Calculated properties

Compound; Case; Theory; Remark; Result
pristine MgO(100); "etch step *Mg + *OH + HCl(g) → *Mg-Cl + H2O(g) (HCl turning OH into H2O; once the site has reacted with 1 HCl), computational cell spanning 1.41 nm² in the surface plane"; rev-vdW-DF2//r2SCAN+rVV10; "not checked against measurements; the product is barely a minimum"; "relative energy of the adsorbed product state (separated reactants = 0) 0.33 eV; energy required to desorb the volatile reaction product 0.25 eV"
the reaction Mo(PF2)(PF3)3* → Mo(PF3)3* + PF2* on Mo(110); -; optB88-vdW//rev-vdW-DF2; this method puts whole depositions too far uphill; energy change of the surface reaction, each species adsorbed on its own -0.32 eV
otherwise H-passivated Si(001)-2×1 surface; "reaction SiCl3* + H* → SiCl2* + HCl(g) (elimination from an adsorbed fragment; the group's Cl leaves with the other site's H) at neighbouring atoms of two dimers in one row (Si-SiCl3 and Si-H), cell cross-section 2.36 nm² parallel to the surface"; rev-vdW-DF2//r2SCAN+rVV10; not checked against measurements; E_rxn to the isolated products, best site sampled 1.94 eV
the reaction Ru(Me-amd)2* → Ru(Me-amd)* + Me-amd* on Ru(10-15); Me-amd: N,N'-dimethylacetamidinate; rev-vdW-DF2; this method puts whole depositions too far uphill; energy change of the surface reaction, each species adsorbed on its own -0.38 eV